Calculated properties

| crystal | symmetry | functional | result |
|---|---|---|---|
| tetragonal Sr2IrPd3Sb4 | P-4m2, #115 | DFT-r2SCAN | imaginary part of the dielectric constant due to interband transitions at 0.5 eV 58; imaginary part of the dielectric constant due to interband transitions at 0.75 eV 45; imaginary part of the dielectric constant due to interband transitions at 1 eV 28; imaginary part of the dielectric constant due to interband transitions at 1.25 eV 22; imaginary part of the dielectric constant due to interband transitions at 1.5 eV 15; imaginary part of the dielectric constant due to interband transitions at 2 eV 8.3 |
| rhombohedral CaLa2Mg9 | R-3m, #166 | DFT-r2SCAN | imaginary part of the dielectric constant due to interband transitions at 3 eV 7.0; imaginary part of the dielectric constant due to interband transitions at 5 eV 2.7 |